{"formula": "F/Si(100)-(2×1) with F-Si-Si-F dimers", "case": "etch step (*Si)2SiF2 + HCl(g) → (*Si)SiClF2 + *SiH (HCl breaking the Si-Si back bond; once the site has reacted with 1 F2), simulation box with 1.18 nm² in-plane area", "xc": "r2SCAN+rVV10", "Si-Cl distance at the transition state (a bond that the reaction forms) [Å]": 2.34, "Si-H distance at the transition state (a bond that the reaction forms) [Å]": 1.81, "scissile Cl–H bond length in the transition structure [Å]": 1.54, "scissile Si–Si bond length in the transition-state geometry [Å]": 2.76, "lower limit for the imaginary reaction-coordinate frequency of the activated complex [cm^-1]": 705}